DFT results

Formula	Space group	System	Method	Remark	Result
K2PbZrTe4 (potassium lead zirconium telluride)	P2/m, monoclinic	-	LMBJ	-	hole effective mass (harmonic mean over directions) 0.387 m_e
Mn3V2O8 (manganese vanadium oxide)	P-1, triclinic	-	MS0	-	total magnetic moment per atom 1.15 μ_B/atom
intermetallic Ca3Mg2Al	P4/mmm, tetragonal	-	PET-MAD-S 1.6 (machine-learned potential)	-	wavenumber of the lowest-lying optical phonon at the Brillouin zone centre (negative if imaginary) 99.15 cm⁻¹
γ′-Ni3Al	Pm-3m, cubic	-	HISS	-	atomic volume 11.0 Å3/atom
ordered Ga0.25Al0.75N	P3m1, trigonal	-	MACE-MPA-0 (machine-learned potential)	-	atomic volume 10.9 Å3/atom
Ca4Ta2O9 (calcium tantalum oxide)	P6_3/m, hexagonal	-	r2SCAN	without LO-TO splitting	highest phonon wavenumber at q = 0 (without LO–TO splitting) 822 cm⁻¹
Pb2AuI7	P-1	-	PBEsol	doubtful	hole effective mass (harmonic mean over directions) 0.922 m_e
intermetallic Cu3Ir	I4/mmm, tetragonal	-	HSEsol	without LO-TO splitting	highest phonon wavenumber at q = 0 (without LO–TO splitting) 242 cm⁻¹
intermetallic ZrCuIn	P6_3mc, hexagonal	-	WC	-	mean density of states in a window of roughly ±0.2 eV centred on E_F 0.307 states/eV per atom
ordered AlSe0.5S0.5	Pmn2_1, orthorhombic	-	PBEsol	without LO-TO splitting	highest phonon wavenumber at q = 0 (without LO–TO splitting) 469 cm⁻¹
LaGe5	Immm	+2.25% biaxial strain in the (100) plane	r2SCAN	-	wavenumber of the lowest-lying optical phonon at the Brillouin zone centre (negative if imaginary) 69.50 cm⁻¹
fluorite-type LaH2	-	-	PBEsol	-	electron-phonon coupling constant λ 0.194; electronic mean free path ℓ at 300 K 10.77 nm
Mo2IrNi	I4/mmm	-	SCAN	-	computed E_g 0.00 eV
intermetallic Mg2Y3Zn	P-3m1, trigonal	-	r2SCAN-L	-	mean density of states in a window of roughly ±0.2 eV centred on E_F 1.107 states/eV per atom
RbLuS2 (rubidium lutetium sulfide)	P6_3/mmc, hexagonal	-	SOGGA	-	wavenumber of the lowest-lying optical phonon at the Brillouin zone centre (negative if imaginary) 39.50 cm⁻¹
intermetallic Ta4W2Ti3	P-3m1, trigonal	-	PET-MAD-S 1.6 (machine-learned potential)	-	heat of formation -0.04 eV atom⁻¹